First-principles data

Formula & Space group & Case & Theory & Remark & Result \\
\hline
3R-tantalum disulphide & - & two-dimensional (2D) nanosheet, 1-layer & PBE+D3(BJ) & - & N(E) within ~0.2 eV of EF 0.746 states/eV per atom \\
orthorhombic AlIn5Sb6 & No. 25 & Vac_{Sb}× center (site 2 of 4), supercell size: 24 atoms, reference: pure elements & MACE-MPA-0 (machine-learned potential) & - & E_form 2.41 eV \\
hexagonal Ag3Cd & No. 194 & Vac_{Cd}× center, supercell size: 24 atoms & LDA & doubtful & N(E) within ~0.4 eV of EF 0.310 states/eV per atom \\
monoclinic Pb3S2Se3Sn2 & No. 8 & - & r2SCAN & - & calculated band gap 0.40 eV \\
tetragonal AgLi2NbS4 & No. 111 & - & PBEsol & doubtful: the cell and its end members may not have kept one structure & Li3NbS4–Ag3NbS4 mixing energy (P-43m endmembers as reference) -8.843 meV/atom \\
monoclinic AlGaS3 (001) & No. 12 & 20.3 Å thick & r2SCAN & - & mean nearest-neighbor separation 2.270 Å; film thickness measured between the outermost atomic centers 19.23 Å \\
monoclinic MoN2Ti & No. 12 & Vac_{Mo}× center (site 3 of 3), supercell size: 32 atoms, reference: pure elements & PET-OMat-S (machine-learned potential) & - & E_form 1.17 eV \\
SnBiSbTe4 & R3m & - & rev-vdW-DF2 & doubtful: the gap is so narrow that the bands may be inverted & hole effective mass (harmonic mean over directions) 0.070 m0 \\
wurtzite aluminium nitride (10-10) & - & 5.4 Å thick & PBE & - & mean nearest-neighbor separation 1.807 Å; film thickness measured between the outermost atomic centers 3.538 Å; shortest interatomic distance 1.784 Å \\
monoclinic ordered Ge0.25Si0.75 & No. 12 & - & PBEsol & - & calculated band gap 0.44 eV \\
orthorhombic Al4Cu2NiPt & No. 25 & - & revPBE & - & N(E) within ~0.4 eV of EF 0.261 states/eV per atom \\
GeH & P-3m1 & - & LDA & - & average volume per atom 15.9 Å³/atom \\